C₃₂H₃₄N₂O₂S₂ [P1̄] was studied in rVV10 (remark: doubtful: the cell isn't fully relaxed), where its direction-averaged hole mass mh (harmonic mean) equals 7.313 m₀.
TiSn2Pt2Se10 [P3m1] (+1.2% uniaxial strain along [1-100]) was studied in r²SCAN+rVV10, where its mean ε_trans equals -0.455 %.
LuVPO [Pmma] was studied in PBEsol+DMFT, where its largest paramagnetic-state d-shell local moment at long times equals 2.804 μ_B and its largest instantaneous d-electron local moment equals 2.990 μ_B.
Mg₂GaAl₂ [P2/m] was studied in HSE06, where its density of states within about 0.2 eV of the Fermi energy equals 0.351 states/eV per atom.
Pd₅Ag₂Se [I4mm] was studied in GGA-PBEsol, where its formation energy equals -0.07 eV per atom.
Within r²SCAN, CdRuNi₂C [P4/mmm] is found to have a density ρ of 9.487 g/cm3, an average distance from each atom to its closest neighbor of 2.113 Å, a unit-cell parameter a of 3.888 Å, a c-axis lattice parameter of 3.970 Å and a mean Cd-site bond distance (CN = 12) of 2.769 Å.
Cu4FeAl5 [P4/mmm] was studied in WC, where its calculated energy gap equals 0.00 eV.
Within r²SCAN+rVV10, PbSnS₂ [Amm2] (+0.5% (001) biaxial strain) is found to have an electron effective mass of 0.22 m₀.
Within HSE06, VMn₂GaO₆ [R3] (-1.6% (0001) biaxial strain) is found to have a magnetic moment of 1.00 Bohr magnetons per atom.
AuAgBr₅ [C2/m] (-1.6% (100) biaxial strain) was studied in r²SCAN+D3(BJ), where its maximum first-shell bond length around gold equals 2.450 Å and its strain perpendicular to the (100) plane equals 1.293 %.
CrFe₄Rh [F4̄3m] (+2.25% (001) biaxial strain) was studied in SevenNet-0 (machine-learned potential), where its V/N equals 11.7 Å3/atom.
AuAlSiSe₄ [I4̄] was studied in TASK, where its calculated direct band gap equals 2.623 eV.
Within HSE06, Ba5BiPO2 [Cm] is found to have a calculated direct band gap of 1.761 eV and a median photon energy of the optical transitions of 3.910 eV.
LiNbIrAl [F4̄3m] was studied in PET-OMAD-S (machine-learned potential), where its lowest optical-branch frequency at the BZ center (negative for an imaginary mode) equals 181.4 cm⁻¹.
VZrCN [R3m] was studied in r²SCAN, where its density of states within about 0.2 eV of the Fermi energy equals 0.440 states/eV per atom and its mean magnitude of the group velocity on the Fermi surface equals 4.073 10⁵ m/s.
Within GGA-PBEsol, Co3Cu [P-6m2] is found to have a magnetic moment of 1.16 Bohr magnetons per atom.